Computed values

Ca3GeO5 (P-43m, #215) was studied in r²SCAN+D3(BJ)-ATM, where its directional harmonic mean hole mass ⟨1/mh*⟩⁻¹ equals 2.121 m_0.
Li2Ba2PAs (P-6m2) was studied in PBEsol+D3(BJ), where its directional harmonic mean hole mass ⟨1/mh*⟩⁻¹ equals 0.283 m_0.
Within DFT (LDA), Mg3CdZn2S6 (P3m1, #156) is found to have a directional harmonic mean hole mass ⟨1/mh*⟩⁻¹ of 0.582 m_0.
Within SG4, Au2GaAlO4 (Pmma) (remark: doubtful: the gap is so narrow that the bands may be inverted) is found to have a directional harmonic mean hole mass ⟨1/mh*⟩⁻¹ of 0.707 m_0.
CuAl2BiSe2 (I-4m2, #119) was studied in mBJ, where its directional harmonic mean hole mass ⟨1/mh*⟩⁻¹ equals 0.241 m_0.
Within DFT-PBEsol, Sc2GaAlN4 (I-4, #82) is found to have a directional harmonic mean hole mass ⟨1/mh*⟩⁻¹ of 2.643 m_0, a Hill-averaged shear modulus GH of 56.11 GPa, an isotropic Young's modulus in the Voigt–Reuss–Hill (VRH) scheme of 151.3 GPa, a second-order elastic constant C11 of 219.4 GPa and a second-order elastic constant C12 of 139.5 GPa.
Sc3InO6 (P-3m1, #164) was studied in DFT (LDA), where its directional harmonic mean hole mass ⟨1/mh*⟩⁻¹ equals 0.818 m_0.
PdO2F2 (P-1, #2) was studied in rVV10 (remark: doubtful), where its directional harmonic mean hole mass ⟨1/mh*⟩⁻¹ equals 3.618 m_0.
Cs2MgSiTe4 (I-42m, #121) was studied in rMS-RPBEl (remark: doubtful), where its directional harmonic mean hole mass ⟨1/mh*⟩⁻¹ equals 0.796 m_0.
Within DFT-PBEsol, Li4AgAu3O4 (C2/m, #12) is found to have a directional harmonic mean hole mass ⟨1/mh*⟩⁻¹ of 0.410 m_0, a Hill-averaged shear modulus GH of 22.61 GPa, an isotropic Young's modulus in the Voigt–Reuss–Hill (VRH) scheme of 61.73 GPa, a Poisson's ratio (Hill) of 0.365 and a longitudinal acoustic velocity (polycrystalline average) of 3.464 km/s.
Within DFT-PBEsol, Ga2Al2TeSe5 (P1, #1) is found to have a directional harmonic mean hole mass ⟨1/mh*⟩⁻¹ of 0.521 m_0, a Hill-averaged shear modulus GH of 19.05 GPa, an isotropic Young's modulus in the Voigt–Reuss–Hill (VRH) scheme of 46.99 GPa, an ω_max(Γ) of the simulation cell of 399.2 cm-1, an enthalpy of mixing ΔH_mix from the Cc end members GaAlSe3 and GaAlTe3 of 1.999 meV atom⁻¹ and a Poisson's ratio (Hill) of 0.233.
Within DFT-PBEsol, Sc2GaCu3O6 (C2/m, #12) (remark: doubtful: it relaxed to a cell whose proportions differ from the given one's by over 8%) is found to have a directional harmonic mean hole mass ⟨1/mh*⟩⁻¹ of 2.779 m_0, a Hill-averaged shear modulus GH of 48.17 GPa, an isotropic Young's modulus in the Voigt–Reuss–Hill (VRH) scheme of 130.7 GPa, an ω_max(Γ) of the simulation cell of 692.6 cm-1, an enthalpy of mixing ΔH_mix from the R-3m end members ScCuO2 and GaCuO2 of 27.69 meV atom⁻¹ and a Poisson's ratio (Hill) of 0.357.
Within DFT-r2SCAN, Ag2In2Se3S (C2, #5) is found to have a directional harmonic mean hole mass ⟨1/mh*⟩⁻¹ of 0.213 m_0, an ω_max(Γ) of the simulation cell of 302.5 cm-1 and an enthalpy of mixing ΔH_mix from the I-42d end members AgInSe2 and AgInS2 of 1.228 meV atom⁻¹.
Within DFT-r2SCAN, LiCd2InSe4 (I-42m, #121) is found to have a directional harmonic mean hole mass ⟨1/mh*⟩⁻¹ of 0.378 m_0 and an ω_max(Γ) of the simulation cell of 326.3 cm-1.
Within DFT (LDA), NaAgS (Cmme) (remark: doubtful) is found to have a directional harmonic mean hole mass ⟨1/mh*⟩⁻¹ of 0.893 m_0.
Fr2AgSbBr2Cl4 (I4/mmm, #139) was studied in TM, where its directional harmonic mean hole mass ⟨1/mh*⟩⁻¹ equals 0.339 m_0.
K3Na3Sb2AsH3 (R3, #146) was studied in DFT-PBEsol, where its directional harmonic mean hole mass ⟨1/mh*⟩⁻¹ equals 0.728 m_0, its Hill-averaged shear modulus GH equals 7.08 GPa, its isotropic Young's modulus in the Voigt–Reuss–Hill (VRH) scheme equals 18.44 GPa, its ω_max(Γ) of the simulation cell equals 1896 cm-1, its enthalpy of mixing ΔH_mix from the P3m1 end members KNaSbH and KNaAsH equals 1.990 meV atom⁻¹ and its Poisson's ratio (Hill) equals 0.303.
Sr2MgBi2 (Cmc2_1, #36) was studied in DFT-PBEsol, where its directional harmonic mean hole mass ⟨1/mh*⟩⁻¹ equals 0.140 m_0, its Hill-averaged shear modulus GH equals 17.04 GPa, its isotropic Young's modulus in the Voigt–Reuss–Hill (VRH) scheme equals 42.72 GPa, its Poisson's ratio (Hill) equals 0.253 and its longitudinal acoustic velocity (polycrystalline average) equals 2.951 km/s.
Within r²SCAN+rVV10, In2MnZnF6 (Fm-3m, #225) (remark: doubtful) is found to have a directional harmonic mean hole mass ⟨1/mh*⟩⁻¹ of 1.977 m_0.
Ba2CaMg6Sb6 (P-31m, #162) was studied in MS0, where its directional harmonic mean hole mass ⟨1/mh*⟩⁻¹ equals 0.259 m_0.
Within DFT-PBEsol, K5RbAu4BrCl (Imm2, #44) (remark: doubtful: the gap is so narrow that the bands may be inverted) is found to have a directional harmonic mean hole mass ⟨1/mh*⟩⁻¹ of 0.223 m_0.
MgPbF6 (Fm-3m, #225) was studied in MS0 (remark: doubtful), where its directional harmonic mean hole mass ⟨1/mh*⟩⁻¹ equals 3.053 m_0.
Na2YBiTe2Se2 (P2/m, #10) was studied in DFT (LDA), where its directional harmonic mean hole mass ⟨1/mh*⟩⁻¹ equals 0.596 m_0.
Within DFT-PBEsol, Ca2LaAgF8 (I4/mmm, #139) (remark: doubtful) is found to have a directional harmonic mean hole mass ⟨1/mh*⟩⁻¹ of 6.572 m_0.